DFT results

We ran r2SCAN+rVV10 on GaCrGeS5 in P-1 and found that its formation energy per atom is -0.70 eV per atom.
We ran optB86b-vdW on triclinic SbI2Cl7 in #2 and found that its formation energy per atom is -0.57 eV per atom.
When monoclinic Bi2MnHfS6 in #14 is calculated with r2SCAN+rVV10, the formation energy per atom is -0.96 eV per atom.
We ran HSE06 on monoclinic RbSc(CO3)2 in #15 and found that its computed E_g^dir is 6.01 eV.